Computed values

Within DFT-r2SCAN, NpN2 [Fm-3m, cubic] is found to have a magnetic moment per atom of 0.33 Bohr magnetons per atom.

SnY6Te2Se3 [C2/m, monoclinic] was studied in r2SCAN+rVV10, where its average Bader charge of Y equals 1.67 e, its average Bader charge of Sn equals -2.02 e, its average Bader charge of Te equals -1.49 e and its average Bader charge of Se equals -1.68 e.

Within DFT-r2SCAN, La3Sb5O12 [I-43m, cubic] is found to have a shear modulus μ of 38.3 GPa, a Young's modulus E of 94.1 GPa, a negative ratio of transverse to axial strain of 0.23, a density of 5.77 g/cm3, a bulk modulus B of 57.8 GPa and a universal anisotropy factor AU of 0.02.

CoYbCsS3 [Cmcm, orthorhombic] was studied in r2SCAN+rVV10, where its Bader volume averaged over Cs sites equals 36.1 Å^3, its Bader volume averaged over Yb sites equals 14.1 Å^3, its Bader volume averaged over Co sites equals 12.5 Å^3 and its Bader volume averaged over S sites equals 30.6 Å^3.

Ta5Y11O28 [Pm, monoclinic] was studied in r2SCAN shifted to the HSE06 gap, where its long-wavelength refractive index equals 2.13, its ion-clamped dielectric constant equals 4.55, its real part of the complex refractive index at 589 nm equals 2.30, its long-wavelength Δn equals 0.108, its birefringence Δn at 589 nm equals 0.282 and its direct absorption edge (α = 1 μm⁻¹) equals 2.16 eV.

Ir4V5Nb3B8 [Pm, monoclinic] was studied in DFT-r2SCAN, where its B 2p orbital occupancy per atom equals 2.6 and its band center ε_2p − EF of occupied B states equals -4.87 eV.

Within DFT-r2SCAN, α-Ca is found to have a C11 of 22.8 GPa, a C12 of 15.5 GPa and a C44 of 16.7 GPa. Experimentally, it has a C11 of 22.8 GPa (single crystal), a C12 of 16 GPa (single crystal) and a C44 of 14 GPa (single crystal).

Within DFT-r2SCAN, BiSn2Au4Sb [I4/mmm, tetragonal] is found to have a ρλ along the worst axis of 9.83 ×10⁻¹⁶ Ω m².

Within DFT-r2SCAN, Pt2RhV [P4/mmm, tetragonal] is found to have a C11 of 389 GPa, a C12 of 199 GPa, a C13 of 185 GPa, a C33 of 379 GPa, a C44 of 161 GPa and a C66 of 167 GPa.

Within DFT-r2SCAN, GaIr5Sc6 [Immm, orthorhombic] is found to have a Bader volume averaged over Sc sites of 9.8 Å^3, a Bader volume averaged over Ir sites of 24.9 Å^3 and a Bader volume averaged over Ga sites of 19.4 Å^3.

Within DFT-r2SCAN, In2CuZr [P4/mmm, tetragonal] is found to have a reflectance at 450 nm of 50 %, a reflectance at 550 nm of 51 %, a reflectance at 633 nm of 45 % and a reflectance at 650 nm of 44 %.

Mn5Dy12C15 [P-62m, hexagonal] was studied in DFT-r2SCAN (remark: metallic, and in good metals electrons carry most of the heat), where its bulk-to-shear modulus ratio equals 1.57, its speed of longitudinal sound waves equals 5.12 km/s, its transverse sound velocity equals 3.00 km/s, its average sound velocity equals 3.33 km/s, its Debye temperature equals 402 K and its theoretical minimum κL equals 1.0 W/(m·K).

Zr2Zn3Al [Pmm2] was studied in DFT-r2SCAN, where its C11 equals 178 GPa, its C12 equals 74.6 GPa, its C13 equals 74.0 GPa, its C22 equals 230 GPa, its C23 equals 54.9 GPa and its C33 equals 233 GPa.

Within r2SCAN+U, AuCoF5 [C2/c, monoclinic] is found to have a mean combined spin moment of each Co atom and the polarization it induces of 3 μ_B.

Within r2SCAN+rVV10, IrRhSr6 [Amm2, orthorhombic] is found to have an average Bader charge of Sr of 0.89 e, an average Bader charge of Rh of -2.61 e and an average Bader charge of Ir of -2.72 e.

Fe4ScY [F-43m, cubic] was studied in DFT-r2SCAN, where its mean atomic volume equals 15.6 Å^3/atom.